{"formula": "Al on Ga's site near the interface of amorphous SiO2 on β-Ga2O3(-201)", "case": "2.5 Å into the β-Ga2O3 from interface 1", "xc": "r2SCAN meta-GGA", "remark": "one site in one model; shallow levels aren't counted; includes a wider rearrangement of the stack", "stable charge with the Fermi level at the VBM of β-Ga2O3 [e]": 2, "stable charge with the Fermi level at the CBM of β-Ga2O3 [e]": 0.00}